{"compound": "TiAl5", "space_group": "Cm", "method": "DFT (PBEsol)", "calculated electronic band gap [eV]": 0.00}
{"compound": "Li2SiS3", "space_group": "Cc", "method": "DFT (PBEsol)", "calculated electronic band gap [eV]": 3.10}
{"compound": "Lu3Pd6Ag2Au", "space_group": "C2/m", "method": "DFT (r2SCAN)", "calculated electronic band gap [eV]": 0.00}
{"compound": "Na3VS3Se", "space_group": "R3m", "system": "fixed Ag3VS3Se cell", "method": "hybrid DFT (HSE06)", "calculated electronic band gap [eV]": 2.79}
{"compound": "ZnCdAl2I8", "space_group": "P1", "method": "r²SCAN+D3(BJ)-ATM", "calculated electronic band gap [eV]": 2.92}
{"compound": "Rh4Ni", "space_group": "I4/m", "system": "under an applied pressure of 2.5 GPa", "method": "HSE03", "calculated electronic band gap [eV]": 0.00}
{"compound": "ZnGaSnSb3", "space_group": "Imm2", "method": "hybrid DFT (HSE06)", "remark": "doubtful", "calculated electronic band gap [eV]": 0.22}
{"compound": "HfSe5", "space_group": "Cmcm", "method": "revTPSS", "calculated electronic band gap [eV]": 0.00}
{"compound": "ZrSHCl", "space_group": "R3m", "system": "ε = +2.4% along [1-100], all other strain components zero", "method": "rVV10", "calculated electronic band gap [eV]": 1.99}
{"compound": "AlBP2", "space_group": "R3m", "system": "uniaxial strain ε = +1% along [0001]", "method": "HLE17", "calculated electronic band gap [eV]": 1.53}
{"compound": "SrMnSn", "space_group": "P4/nmm", "method": "DFT (PBEsol)", "remark": "not the ground state", "calculated electronic band gap [eV]": 0.00}
{"compound": "In3Al2As5", "space_group": "R3m", "system": "under an applied pressure of 1 GPa", "method": "WC", "calculated electronic band gap [eV]": 0.18}
{"compound": "Pb4Te2BrCl3", "space_group": "Cm", "method": "DFT (LDA)", "calculated electronic band gap [eV]": 1.65}
{"compound": "Be2Zn3S4Se", "space_group": "I-4m2", "method": "evGW0@r²SCAN", "calculated electronic band gap [eV]": 4.28}
{"compound": "PtZnC4N4", "space_group": "P4_2/mcm", "method": "HISS", "calculated electronic band gap [eV]": 6.14}
{"compound": "TiAu2Cd", "space_group": "Fm-3m", "method": "DFT (PBEsol)", "calculated electronic band gap [eV]": 0.00}